Calculations on AlGa3Pt4Ba2 (space group P-4m2, no. 115) with r2SCAN meta-GGA yield a magnitude of the Al quadrupole coupling constant of 1.00 MHz and a highest-frequency Al NQR line of 0.301 MHz.
With r2SCAN+U+rVV10, we obtain for MnK2Br6 (space group P2_1/c, no. 14) a magnitude of the Mn quadrupole coupling constant of 1.84 MHz and a highest-frequency Mn NQR line of 0.550 MHz.